Simulation summary

* VW₂Si₆ in Immm, +0.8% uniaxial strain along [100]: MACE-MPA-0 (machine-learned potential) energy difference ΔE with respect to the unstrained lattice 1.018 meV/atom, σ_uniaxial (tensile > 0) 3.001 GPa
* ordered In₀.₅Al₀.₅S₀.₂₅Te₀.₇₅ in P3m1, -1% biaxial strain in the (0001) plane: LDA CBM effective mass 0.16 m0
* Sc₂IrRuCo₄C₂ in I4/mmm: PET-OMat-S (machine-learned potential) softest optical mode frequency at q = 0 (negative if unstable) 91.96 cm⁻¹
* InC₄Se₂F₂ in P-1: rev-vdW-DF2 average volume per atom 16 Å^3/atom
* Mo4S3SeTe4 in P3m1, +1.5% biaxial strain in the (0001) plane: rev-vdW-DF2 (0001) out-of-plane strain -0.746 %
* YSb₂O₄Cl in P4/mmm: r2SCAN average volume per atom 16 Å^3/atom
* ZnGaF5 in Immm, +1.5% uniaxial strain along [100]: HSE06+BSE E_b^exc of the direct-exciton ground state 1.330 eV, index of refraction n at a wavelength of 589 nm accounting for electron-hole attraction 1.532
* CIN in R3m, at 4 GPa: r2SCAN+D3(BJ)-ATM+SOC (remark: doubtful) harmonic mean of the directional hole effective masses 1.023 m0